Crystal	Space group	Case	Functional	Remark	Result
Si$_{2}$N$_{2}$O/Si(001) interface with a nearby nitrogen vacancy	-	0.4 Å into the amorphous Si$_{2}$N$_{2}$O from interface 1, site bonded to 3 Si, E$_{F}$ at the VBM of Si, vs. N$_{2}$ molecules	DFT-r2SCAN	one site in one model; not checked against measurements	E$_{f}$ (q = +1) 1.61 eV; E$_{f}$ (q = 0) 2.85 eV; E$_{f}$ (q = -1) 3.60 eV
alpha-Al$_{2}$O$_{3}$	R$\bar{3}$c, #167	(C$_{O}$ + Hf$_{Al}$) complex, in the q = +1 charge state	DFT-r2SCAN	such values missed their lab check, which had only other elements	ΔE$_{B}$(Al 2p) w.r.t. perfect bulk (initial-state approx., 1 atom, 2.1 Å from defect center) 0.07 eV; ΔE$_{B}$(Al 2p) w.r.t. perfect bulk (initial-state approx., 1 atom, 2.2 Å from defect center) -0.19 eV; ΔE$_{B}$(Al 2p) w.r.t. perfect bulk (initial-state approx., 1 atom, 2.7 Å from defect center) -0.11 eV; ΔE$_{B}$(Al 2p) w.r.t. perfect bulk (initial-state approx., 1 atom, 3.0 Å from defect center) 0.47 eV
a Si dangling bond (backed by three O) near the interface of SiO2 on Si0.5Ge0.5(001) strained to Si	-	3.6 Å into the amorphous SiO2 from interface 2, total charge 0, reaction: Si-H + H′2 → Si-H′ + HH′	RPBE	one path at one site in one model; an end point may not be fully relaxed; the path dips below its end; the same calculation in HSE06 missed its lab check	final-state energy E$_{FS}$ measured from the neutral passivated site and gas-phase H$_{2}$ at infinite separation 0.30 eV
reaction AlH3(N(CH3)3)* → AlH3* + N(CH3)3* on Al-terminated γ-TiAl(110) precovered with 8.8 CH3 per nm²	-	supercell area of 1.37 nm²	rev-vdW-DF2	this method missed its lab check on clean surfaces' barriers; the surface itself rearranges; the layer rearranges into a lower form than its reference; it may split as it lands; counts from the reactant's rearranged layer; the search may have missed a lower arrangement of the layer; may include a further rebuilding of the surface; the layer is metastable; only an estimate, as no saddle converged	transition-state energy relative to the adsorbed reactant 0.65 eV